Relaxed structures from a DFT study of these cases:
- a Ga dangling bond (backed by three N) with added OH near the interface of SiO2 on the polar faces of Al0.25Ga0.75N
- a Ga dangling bond (backed by three N) near the interface of SiO2 on the polar faces of Al0.25Ga0.75N

They can include metastable forms and reference structures, such as a clean host or a free molecule. Learned potentials proposed many of the starting structures, and made any amorphous part.

A periodic cell (Al20Ga59H6N75O74Si33, charge +2), relaxed in HSE06:
267
Lattice="11.4786 0 0 -0.4415 11.4701 0 0.8757 -0.6175 24.9292" pbc="T T T"
N 8.506 7.182 0.495
N 2.315 8.84 0.467
N 4.638 11.069 0.601
N 9.42 4.164 0.713
N 3.307 5.72 0.749
N 0.175 6.447 0.737
N 5.434 7.94 0.704
N 6.252 4.899 0.764
N 1.898 0.422 0.897
N 7.239 1.91 0.884
N 1.051 3.401 0.886
N 10.771 9.567 0.86
N 7.798 10.325 0.863
N 10.39 1.139 0.956
N 4.147 2.703 0.979
Ga 8.041 5.416 1.247
Ga 10.304 7.719 1.231
Ga 4.108 9.308 1.216
Ga 6.808 0.088 1.349
Ga 3.765 0.853 1.312
Ga 1.936 7.042 1.272
Ga 7.234 8.517 1.304
Al 1.068 10.07 1.28
Ga 9.027 2.397 1.409
Ga 2.803 3.981 1.448
Ga 11.169 4.704 1.358
Al 5.035 6.182 1.381
Al 9.502 10.859 1.438
Al 0.609 1.661 1.475
Ga 5.927 3.177 1.506
N 10.289 7.734 3.222
N 4.125 9.239 3.232
N 1.119 9.992 3.211
N 6.794 0.097 3.311
N 3.749 0.863 3.3
N 11.19 4.699 3.323
N 8.053 5.463 3.25
N 5.025 6.231 3.291
N 1.99 7.027 3.272
N 7.179 8.494 3.263
N 9.463 10.802 3.32
N 0.647 1.659 3.354
N 8.991 2.414 3.363
N 5.931 3.215 3.427
N 2.826 4.007 3.401
Ga 1.975 0.33 3.862
Ga 10.335 1.129 3.915
Ga 4.151 2.656 3.937
Ga 9.398 4.22 3.914
Al 6.34 4.988 3.911
Al 3.283 5.773 3.9
Ga 0.182 6.505 3.86
Ga 8.53 7.235 3.888
Al 5.444 8.004 3.856
Al 2.405 8.775 3.879
Ga 10.801 9.512 3.856
Ga 7.678 10.282 3.906
Ga 4.597 11.027 3.912
Ga 7.229 1.877 3.962
Ga 1.048 3.448 3.958
N 1.968 0.344 5.825
N 6.347 4.986 5.819
N 3.26 5.786 5.821
N 5.44 8.046 5.779
N 2.425 8.758 5.82
N 10.797 9.53 5.817
N 10.336 1.119 5.867
N 7.218 1.847 5.909
N 4.151 2.654 5.897
N 9.45 4.226 5.875
N 0.203 6.481 5.852
N 8.544 7.262 5.854
N 7.646 10.322 5.878
N 4.622 11.022 5.891
N 1.022 3.459 5.954
Ga 0.631 1.585 6.421
Ga 9.002 2.405 6.443
Ga 2.858 3.987 6.386
Al 11.172 4.747 6.397
Al 1.942 7.011 6.404
Al 4.166 9.27 6.441
Ga 9.448 10.787 6.442
Al 6.789 0.096 6.478
Ga 3.726 0.841 6.468
Ga 5.939 3.198 6.472
Ga 8.096 5.485 6.503
Ga 5.05 6.275 6.475
Ga 10.318 7.77 6.451
Ga 7.198 8.526 6.485
Ga 1.076 10.041 6.452
N 11.181 4.71 8.324
N 1.94 6.989 8.325
N 6.786 0.118 8.386
N 3.696 0.894 8.436
N 0.679 1.595 8.434
N 9.007 2.39 8.374
N 5.903 3.238 8.442
N 2.869 3.95 8.398
N 10.298 7.793 8.412
N 4.201 9.245 8.365
N 1.086 10.123 8.43
N 9.468 10.783 8.39
N 8.059 5.459 8.469
N 5.095 6.266 8.487
N 7.159 8.498 8.461
Ga 1.06 3.428 8.558
Al 4.174 2.66 8.899
Ga 0.134 6.502 8.931
Ga 2.404 8.798 8.908
Ga 10.325 1.108 8.976
Ga 7.239 1.911 9.017
Ga 9.412 4.167 8.995
Ga 3.311 5.759 8.961
Ga 7.686 10.294 8.998
Ga 4.589 11.05 9.021
Al 1.994 0.381 9.074
Al 6.346 4.964 9.12
Ga 8.533 7.261 9.094
Al 5.451 8.03 9.137
Ga 10.803 9.558 9.082
N 4.131 2.71 10.76
N 2.381 8.695 10.843
N 10.34 1.112 10.878
N 9.446 4.094 10.91
N 0.169 6.484 10.869
N 7.721 10.295 10.922
N 2.027 0.392 11.03
N 7.289 1.913 10.979
N 3.224 5.755 10.992
N 8.549 7.253 11.042
N 4.553 11.028 11.013
N 6.332 4.934 11.096
N 5.357 8.082 11.136
N 10.856 9.583 11.092
Al 1.884 6.982 11.16
Ga 2.864 3.948 11.302
Ga 6.819 0.104 11.522
N 1 3.284 11.484
Ga 11.112 4.749 11.532
Ga 3.838 0.988 11.557
Al 9.061 2.35 11.564
Ga 5.882 3.081 11.587
Ga 8.172 5.424 11.642
Al 3.959 9.342 11.649
Ga 1.207 10.044 11.63
Ga 9.451 10.824 11.559
Al 0.548 1.405 11.661
Ga 10.329 7.771 11.746
Ga 7.229 8.554 11.682
Ga 5.026 6.246 11.804
O 1.734 3.487 12.811
O 5.034 1.987 13.002
O 2.636 9.749 13.094
O 11.679 0.715 13.212
O 9.39 2.091 13.241
O 6.91 -0.071 13.291
H 1.104 4.186 13.29
O 11.463 5.107 13.308
O 8.809 5.245 13.318
H 10.566 7.798 13.264
O 7.457 8.899 13.458
O 4.924 5.963 13.6
O 9.019 10.993 13.777
Si 10.281 0.987 14.002
Si 7.433 10.386 14.062
Si 10.117 5.214 14.237
O 3.243 7.671 14.539
Si 5.172 2.26 14.631
O 6.368 3.378 14.745
Si 2.962 9.251 14.672
Si 4.073 6.321 14.93
O 4.347 10.018 14.89
O 3.688 2.738 15.058
O 2.901 5.196 15.14
O 10.181 3.946 15.206
O 10.114 6.521 15.198
O 5.529 0.993 15.538
O 10.635 1.41 15.512
O 6.843 10.458 15.572
O 1.138 3.199 15.713
Si 2.666 3.734 15.817
O 7.751 5.563 15.824
O 1.856 9.492 15.811
Si 5.297 10.896 15.863
Si 11.054 2.9 16.047
Si 7.106 4.058 16.042
O 4.955 6.527 16.304
Si 8.926 6.643 16.285
O 8.624 8.237 16.497
O 10.904 9.617 16.633
O 8.124 3.002 16.71
O 5.904 4.261 17.104
Si 0.944 9.36 17.17
Si 9.457 9.365 17.338
O 4.786 10.556 17.34
O 3.015 3.809 17.356
O 10.583 3.028 17.592
Si 5.547 5.743 17.645
O 8.601 10.719 17.599
O 9.426 6.132 17.73
O 1.059 7.906 17.913
Si 9.018 2.941 18.077
O 1.41 10.512 18.225
O 6.889 6.268 18.438
O 4.376 5.611 18.734
O 8.811 1.557 18.847
Si 3.114 4.591 18.751
O 9.849 8.883 18.833
Si 8.44 -0.002 18.929
Si 8.384 5.755 18.914
Si 4.888 10.979 18.903
O 1.802 5.508 18.954
O 6.87 -0.147 19.113
O 4.48 0.872 19.133
O 8.518 4.14 19.055
Si 1.356 7.031 19.275
Si 1.658 -0.408 19.757
O 3.354 3.394 19.787
O 4.41 9.699 19.789
O 2.09 1.133 19.978
O 2.585 7.76 20.023
Si 3.565 1.825 20.09
Si 9.924 9.818 20.166
O 8.629 10.759 20.24
O 11.158 10.847 20.159
O 8.868 6.474 20.268
O 11.542 6.858 20.255
Si 3.236 9.065 20.715
O 2.096 10.206 20.802
Si 10.152 7.104 21.037
O 10.011 8.697 21.305
O 4.322 1.891 21.512
O 5.799 -0.235 22.095
O 3.628 8.643 22.239
O 10.075 6.45 22.547
Si 5.248 1.174 22.602
O 5.367 4.211 23.248
O 6.144 8.645 23.184
O 11.488 4.294 23.312
O 1.556 7.32 23.289
O 10.217 1.924 23.419
O 6.438 1.956 23.383
O 8.795 4.114 23.423
O 2.769 4.704 23.38
O 7.4 6.26 23.415
O 1.568 0.885 23.542
Ga 6.038 10.387 23.52
O 8.222 -0.558 23.599
O 4.68 6.623 23.576
O 8.738 8.332 23.59
Si 2.712 8.378 23.566
Ga 7.029 3.725 23.729
Ga 1.209 5.575 23.699
Si 8.957 6.745 23.679
O 2.038 9.868 23.712
O 10.356 10.349 23.659
O 4.149 0.661 23.761
Si 10.225 3.47 23.82
Ga 11.3 0.595 23.892
Si 4.219 5.085 23.869
Si 6.156 7.243 23.854
Si 8.881 9.856 24.02
Si 2.74 -0.048 24.063
H 8.079 1.264 24.789
H 1.956 2.766 24.791
H 11.591 9.05 24.77
H 5.113 2.128 24.894

A periodic cell (Al20Ga59H6N75O74Si33), relaxed in HSE06:
267
Lattice="11.4786 0 0 -0.4415 11.4701 0 0.8757 -0.6175 24.9292" pbc="T T T"
N 8.485 7.177 0.493
N 2.294 8.831 0.451
N 4.615 11.056 0.59
N 9.394 4.153 0.686
N 6.232 4.888 0.749
N 3.29 5.71 0.72
N 0.154 6.439 0.709
N 5.415 7.928 0.69
N 10.746 9.556 0.847
N 7.773 10.316 0.849
N 1.872 0.406 0.877
N 10.362 1.129 0.934
N 7.214 1.899 0.873
N 1.027 3.387 0.853
N 4.127 2.688 0.958
Ga 10.286 7.705 1.235
Ga 4.087 9.293 1.218
Ga 3.739 0.841 1.315
Ga 11.146 4.692 1.339
Ga 8.021 5.404 1.251
Ga 1.915 7.025 1.268
Ga 7.209 8.508 1.312
Al 1.044 10.055 1.283
Ga 6.783 0.078 1.353
Ga 9.001 2.388 1.406
Ga 2.781 3.967 1.425
Al 5.012 6.168 1.378
Al 9.477 10.848 1.434
Al 0.583 1.648 1.46
Ga 5.901 3.165 1.505
N 8.025 5.443 3.238
N 10.264 7.71 3.211
N 4.099 9.217 3.218
N 1.094 9.968 3.198
N 6.766 0.079 3.301
N 3.722 0.845 3.284
N 0.618 1.636 3.32
N 8.963 2.398 3.346
N 11.16 4.683 3.282
N 4.998 6.211 3.278
N 1.966 7.002 3.253
N 7.149 8.477 3.259
N 9.433 10.784 3.304
N 5.903 3.199 3.416
N 2.802 3.99 3.358
Ga 1.944 0.315 3.863
Ga 10.312 1.113 3.917
Ga 4.115 2.646 3.943
Ga 1.023 3.431 3.937
Ga 9.38 4.202 3.918
Al 6.312 4.97 3.92
Al 3.255 5.739 3.907
Ga 0.157 6.474 3.869
Ga 8.502 7.214 3.891
Al 5.414 7.98 3.869
Al 2.378 8.746 3.879
Ga 10.77 9.492 3.855
Ga 7.65 10.266 3.916
Ga 4.567 11.009 3.915
Ga 7.202 1.862 3.966
N 1.931 0.32 5.802
N 10.305 1.098 5.847
N 6.316 4.966 5.815
N 3.227 5.739 5.811
N 0.179 6.441 5.842
N 8.509 7.235 5.842
N 5.405 8.013 5.783
N 2.401 8.717 5.805
N 10.758 9.499 5.801
N 7.184 1.822 5.899
N 4.108 2.636 5.883
N 0.988 3.436 5.866
N 9.428 4.203 5.861
N 7.611 10.297 5.873
N 4.591 10.991 5.875
Ga 0.607 1.605 6.434
Ga 8.975 2.384 6.448
Ga 2.774 3.942 6.448
Al 11.169 4.685 6.435
Al 1.922 6.962 6.417
Ga 10.29 7.728 6.444
Ga 1.046 10.009 6.427
Ga 9.418 10.773 6.444
Al 6.752 0.072 6.487
Ga 3.691 0.82 6.461
Ga 5.897 3.175 6.476
Ga 8.071 5.453 6.512
Ga 5.001 6.235 6.503
Ga 7.165 8.497 6.497
Al 4.135 9.243 6.454
N 11.161 4.653 8.315
N 1.928 6.924 8.327
N 6.739 0.09 8.385
N 3.658 0.86 8.405
N 0.643 1.557 8.361
N 8.978 2.37 8.363
N 5.877 3.213 8.424
N 2.805 3.89 8.392
N 10.26 7.743 8.387
N 4.169 9.223 8.37
N 1.054 10.051 8.378
N 9.425 10.76 8.384
N 8.027 5.433 8.464
N 5.044 6.229 8.509
N 7.122 8.47 8.464
Al 4.135 2.638 8.898
Ga 0.104 6.442 8.923
Ga 2.373 8.733 8.902
Al 1.931 0.333 8.997
Ga 10.325 1.102 8.967
Ga 7.215 1.887 9.018
Ga 0.995 3.36 8.979
Ga 9.4 4.147 9.014
Ga 3.268 5.651 9.032
Ga 10.765 9.508 9.031
Ga 7.64 10.274 9.008
Al 6.317 4.936 9.131
Ga 8.498 7.227 9.103
Ga 4.535 11.039 9.056
Al 5.41 7.998 9.156
N 4.15 2.681 10.728
N 0.136 6.466 10.844
N 2.35 8.631 10.834
N 1.944 0.298 10.886
N 10.36 1.136 10.864
N 0.948 3.3 10.918
N 9.421 4.087 10.93
N 7.69 10.296 10.935
N 7.285 1.889 10.96
N 8.514 7.235 11.046
N 10.803 9.531 11.022
N 6.322 4.926 11.091
N 3.18 5.632 11.099
N 5.324 8.064 11.142
N 4.484 11.038 11.054
Al 1.857 6.904 11.185
Ga 2.728 3.74 11.435
Ga 9.472 10.849 11.428
Ga 3.666 1.008 11.537
Ga 11.181 4.661 11.496
Ga 1.141 10.002 11.497
Ga 6.766 0.113 11.551
Al 9.056 2.332 11.556
Ga 5.868 3.069 11.557
Al 0.666 1.504 11.676
Ga 8.166 5.398 11.667
Ga 10.311 7.725 11.715
Ga 7.207 8.546 11.703
Al 3.913 9.323 11.655
Ga 4.986 6.201 11.807
O 2.441 2.173 12.724
O 11.606 0.653 13.136
O 5.234 2.128 13.068
O 2.655 9.651 13.091
O 9.346 2.058 13.246
O 11.432 5.111 13.24
H 10.547 7.83 13.232
O 6.9 -0.081 13.318
O 8.75 5.272 13.374
O 7.431 8.899 13.482
O 4.995 6.053 13.636
H 2.65 2.22 13.67
Si 10.262 0.963 13.992
O 8.987 10.989 13.966
Si 7.426 10.385 14.099
Si 10.136 5.24 14.184
Si 5.291 2.378 14.66
O 3.424 7.784 14.746
Si 2.986 9.323 14.69
O 6.42 3.533 14.855
O 4.235 10.29 14.912
Si 4.198 6.386 14.993
O 3.748 2.803 15.064
O 10.217 4.003 15.216
O 2.997 5.285 15.194
O 10.156 6.546 15.181
O 10.725 1.461 15.464
O 5.65 1.137 15.618
O 6.79 10.44 15.602
O 1.219 3.259 15.697
Si 2.732 3.821 15.829
O 1.833 9.531 15.802
O 7.819 5.608 15.943
Si 5.299 11.015 15.88
Si 11.122 2.948 15.997
Si 7.197 4.104 16.149
Si 9.015 6.684 16.301
O 5.094 6.509 16.373
O 8.669 8.273 16.508
O 8.219 3.012 16.749
O 10.915 9.691 16.672
Si 0.959 9.414 17.17
O 6.039 4.261 17.275
O 3.089 3.862 17.374
Si 9.467 9.411 17.354
O 4.807 10.646 17.367
O 10.693 3.04 17.569
O 8.598 10.755 17.625
Si 5.652 5.759 17.734
O 9.532 6.217 17.764
O 1.069 7.964 17.932
Si 9.143 2.965 18.087
O 1.444 10.562 18.229
O 6.981 6.307 18.534
Si 3.172 4.648 18.767
O 4.447 5.65 18.797
Si 5.364 -0.412 18.921
O 8.925 1.593 18.889
O 1.861 5.574 18.948
Si 8.495 5.795 18.937
O 9.854 8.919 18.852
Si 8.476 0.053 18.959
O 6.9 -0.033 19.148
O 8.665 4.182 19.06
O 4.495 0.939 19.155
Si 1.403 7.09 19.28
Si 1.68 -0.361 19.756
O 3.361 3.449 19.815
O 4.456 9.772 19.81
O 2.094 1.185 19.977
O 2.64 7.828 20.005
Si 3.567 1.878 20.105
Si 9.948 9.849 20.182
O 11.182 10.882 20.159
O 8.957 6.494 20.308
O 11.617 6.902 20.296
O 8.648 10.785 20.267
Si 3.276 9.128 20.721
O 2.13 10.265 20.802
Si 10.224 7.14 21.077
O 10.071 8.733 21.324
O 4.309 1.918 21.535
O 5.788 -0.231 22.096
O 3.638 8.679 22.245
Si 5.231 1.173 22.609
O 10.121 6.482 22.586
O 5.363 4.22 23.219
O 1.571 7.305 23.247
O 6.144 8.64 23.17
O 11.477 4.281 23.29
O 2.762 4.703 23.346
O 10.206 1.921 23.382
O 6.418 1.955 23.388
O 8.78 4.105 23.387
O 7.402 6.262 23.401
O 1.546 0.869 23.517
Ga 6.014 10.379 23.527
O 8.199 -0.562 23.582
O 4.673 6.622 23.551
O 8.726 8.335 23.568
Si 2.705 8.377 23.557
O 10.329 10.349 23.641
O 4.123 0.643 23.747
Ga 7.017 3.727 23.729
Ga 1.197 5.567 23.684
Si 8.956 6.752 23.684
O 2.004 9.856 23.688
Si 10.208 3.463 23.799
Si 4.209 5.084 23.848
Si 6.15 7.239 23.844
Ga 11.277 0.592 23.885
Si 8.857 9.856 24.012
Si 2.713 -0.064 24.05
H 8.05 1.251 24.779
H 1.93 2.748 24.759
H 11.569 9.037 24.757
H 5.106 2.108 24.876

A periodic cell (Al20Ga59H6N75O74Si33, charge +1, net moment 1 μB), relaxed in HSE06:
267
Lattice="11.4786 0 0 -0.4415 11.4701 0 0.8757 -0.6175 24.9292" pbc="T T T"
N 8.5 7.183 0.496
N 2.307 8.841 0.465
N 4.63 11.068 0.603
N 9.409 4.162 0.704
N 3.299 5.721 0.74
N 0.167 6.449 0.728
N 5.427 7.938 0.704
N 6.244 4.898 0.762
N 1.89 0.42 0.888
N 10.378 1.139 0.948
N 7.23 1.909 0.885
N 1.041 3.399 0.872
N 10.762 9.568 0.859
N 7.79 10.325 0.861
N 4.139 2.7 0.97
Ga 10.298 7.718 1.238
Ga 4.1 9.306 1.223
Ga 3.754 0.852 1.321
Ga 8.034 5.414 1.254
Ga 1.927 7.039 1.278
Ga 7.226 8.516 1.311
Al 1.06 10.069 1.288
Ga 6.8 0.088 1.356
Ga 9.018 2.398 1.415
Ga 2.795 3.979 1.44
Ga 11.16 4.703 1.352
Al 5.025 6.179 1.386
Al 9.493 10.86 1.443
Al 0.599 1.66 1.469
Ga 5.915 3.176 1.511
N 8.043 5.46 3.25
N 10.281 7.73 3.223
N 4.113 9.237 3.232
N 1.11 9.991 3.211
N 6.782 0.096 3.311
N 3.736 0.864 3.299
N 0.635 1.654 3.337
N 11.177 4.7 3.304
N 5.013 6.229 3.29
N 1.979 7.024 3.271
N 7.167 8.493 3.264
N 9.452 10.802 3.319
N 8.981 2.414 3.362
N 5.917 3.214 3.426
N 2.816 4.007 3.38
Ga 1.96 0.335 3.873
Ga 10.33 1.131 3.925
Ga 4.132 2.662 3.948
Ga 1.038 3.446 3.95
Ga 9.396 4.22 3.924
Al 6.328 4.986 3.919
Al 3.269 5.762 3.911
Ga 0.171 6.495 3.873
Ga 8.52 7.233 3.893
Al 5.431 8 3.864
Al 2.392 8.77 3.886
Ga 10.79 9.51 3.862
Ga 7.668 10.282 3.914
Ga 4.583 11.028 3.918
Ga 7.218 1.879 3.968
N 1.949 0.35 5.827
N 6.334 4.985 5.82
N 3.241 5.772 5.824
N 5.424 8.041 5.782
N 2.411 8.753 5.821
N 10.784 9.526 5.816
N 10.328 1.121 5.867
N 7.201 1.848 5.909
N 4.126 2.659 5.897
N 1.005 3.456 5.895
N 9.447 4.226 5.878
N 0.192 6.467 5.858
N 8.531 7.26 5.852
N 7.633 10.321 5.878
N 4.607 11.02 5.89
Ga 8.991 2.405 6.447
Ga 2.8 3.973 6.434
Al 11.186 4.715 6.435
Al 1.932 7.001 6.416
Al 4.152 9.268 6.446
Ga 9.439 10.791 6.445
Al 6.775 0.097 6.481
Ga 3.708 0.847 6.473
Ga 0.624 1.623 6.451
Ga 5.913 3.198 6.478
Ga 8.087 5.48 6.506
Ga 5.026 6.265 6.486
Ga 10.309 7.761 6.454
Ga 7.184 8.522 6.49
Ga 1.062 10.045 6.452
N 11.185 4.685 8.337
N 1.933 6.98 8.333
N 6.77 0.118 8.383
N 3.682 0.896 8.436
N 0.662 1.586 8.414
N 8.989 2.39 8.372
N 5.883 3.239 8.442
N 2.831 3.937 8.397
N 10.284 7.788 8.409
N 4.187 9.245 8.366
N 1.073 10.114 8.425
N 9.451 10.78 8.388
N 8.043 5.459 8.465
N 5.073 6.262 8.494
N 7.143 8.496 8.461
Al 4.144 2.675 8.911
Ga 1.039 3.402 8.912
Ga 0.118 6.485 8.928
Ga 2.39 8.788 8.909
Ga 10.318 1.11 8.973
Ga 7.222 1.914 9.015
Ga 9.407 4.169 8.995
Ga 3.291 5.723 8.986
Ga 7.67 10.295 8.997
Ga 4.572 11.053 9.022
Al 1.971 0.381 9.056
Al 6.331 4.964 9.123
Ga 8.519 7.256 9.095
Al 5.433 8.026 9.14
Ga 10.788 9.553 9.077
N 4.104 2.731 10.766
N 2.365 8.703 10.846
N 10.318 1.127 10.875
N 0.918 3.312 10.935
N 9.418 4.106 10.908
N 0.151 6.499 10.864
N 7.706 10.302 10.918
N 2.008 0.408 11.012
N 7.264 1.919 10.972
N 3.202 5.739 11.017
N 8.536 7.256 11.04
N 4.537 11.036 11.014
N 6.32 4.942 11.094
N 5.342 8.086 11.138
N 10.839 9.59 11.084
Al 1.87 6.981 11.156
Ga 2.78 3.923 11.393
Ga 6.803 0.113 11.517
Ga 3.814 1.005 11.532
Ga 11.139 4.719 11.482
Ga 9.445 10.844 11.543
Al 0.56 1.518 11.605
Al 9.035 2.364 11.551
Ga 5.852 3.091 11.575
Ga 8.164 5.424 11.646
Ga 1.187 10.066 11.596
Ga 10.323 7.768 11.737
Ga 7.22 8.557 11.675
Al 3.945 9.348 11.65
Ga 5.001 6.239 11.796
O 5.045 2.003 13.012
O 2.016 3.279 12.964
O 2.661 9.743 13.1
O 11.678 0.828 13.168
O 9.342 2.116 13.239
O 6.916 -0.071 13.287
H 1.323 3.893 13.328
O 11.453 5.017 13.259
O 8.784 5.252 13.332
H 10.558 7.805 13.256
O 7.486 8.909 13.449
O 4.946 5.987 13.606
O 9.043 11.018 13.746
Si 10.281 1.033 13.966
Si 7.462 10.398 14.043
Si 10.132 5.191 14.194
Si 5.201 2.264 14.634
O 3.26 7.676 14.578
Si 2.988 9.258 14.674
O 6.393 3.387 14.752
Si 4.103 6.329 14.939
O 4.374 10.021 14.905
O 3.733 2.728 15.121
O 10.183 3.955 15.216
O 2.941 5.199 15.166
O 10.146 6.502 15.171
O 5.577 0.996 15.538
O 10.64 1.421 15.489
O 6.884 10.461 15.561
O 1.157 3.204 15.711
Si 2.688 3.735 15.824
O 7.776 5.563 15.842
O 1.879 9.51 15.815
Si 5.34 10.9 15.856
Si 11.07 2.905 16.031
Si 7.132 4.058 16.046
O 4.996 6.535 16.31
Si 8.972 6.632 16.267
O 8.667 8.229 16.488
O 10.928 9.632 16.643
O 8.143 2.995 16.719
O 5.933 4.26 17.116
Si 0.969 9.371 17.169
Si 9.479 9.362 17.338
O 4.841 10.564 17.343
O 3.007 3.814 17.374
O 10.612 3.019 17.584
Si 5.58 5.747 17.646
O 8.611 10.709 17.607
O 9.466 6.134 17.723
O 1.08 7.918 17.919
Si 9.05 2.939 18.072
O 1.439 10.521 18.228
O 6.921 6.268 18.445
O 4.402 5.62 18.732
Si 3.137 4.604 18.757
O 9.871 8.883 18.835
Si 8.463 0.001 18.936
O 8.847 1.557 18.851
Si 8.421 5.756 18.904
Si 4.916 10.991 18.903
O 1.831 5.526 18.975
O 6.894 -0.125 19.138
O 4.496 0.879 19.125
O 8.558 4.142 19.052
Si 1.378 7.047 19.283
Si 1.682 -0.394 19.754
O 3.385 3.409 19.795
O 4.435 9.712 19.791
O 2.104 1.152 19.964
O 2.603 7.785 20.028
Si 3.583 1.835 20.082
Si 9.949 9.819 20.167
O 8.655 10.761 20.246
O 11.184 10.848 20.157
O 8.898 6.476 20.262
O 11.566 6.868 20.266
Si 3.259 9.087 20.722
O 2.127 10.236 20.805
Si 10.172 7.108 21.043
O 10.033 8.7 21.308
O 4.333 1.889 21.507
O 5.799 -0.242 22.102
O 3.638 8.656 22.247
Si 5.247 1.169 22.603
O 10.079 6.454 22.552
O 5.364 4.213 23.243
O 6.149 8.644 23.185
O 11.481 4.297 23.306
O 1.563 7.318 23.274
O 10.217 1.927 23.402
O 6.434 1.954 23.383
O 8.787 4.11 23.41
O 2.767 4.707 23.367
O 7.4 6.263 23.414
O 1.559 0.88 23.533
Ga 6.031 10.384 23.534
O 8.215 -0.558 23.597
O 4.679 6.623 23.569
O 8.74 8.335 23.583
Si 2.711 8.381 23.567
O 10.347 10.352 23.649
Ga 7.024 3.725 23.734
Ga 1.206 5.576 23.698
Si 8.957 6.749 23.682
O 2.028 9.867 23.7
O 4.139 0.659 23.752
Si 10.218 3.471 23.814
Ga 11.291 0.596 23.892
Si 4.215 5.086 23.865
Si 6.154 7.243 23.857
Si 8.875 9.858 24.02
Si 2.731 -0.051 24.058
H 8.069 1.264 24.79
H 1.946 2.763 24.777
H 11.583 9.051 24.769
H 5.11 2.12 24.886
